## an isolated pair of neutral Ti and Se atoms, lowest electronic state found, classical scattering by the repulsive part of the potential, by centre-of-mass energy
scalar-relativistic LDA results
remark: not checked against measurements
momentum-transfer cross section (at 100 eV): 3.82 Å²
momentum-transfer cross section (at 300 eV): 2.33 Å²
momentum-transfer cross section (at 1000 eV): 1.17 Å²
momentum-transfer cross section (at 3000 eV): 0.583 Å²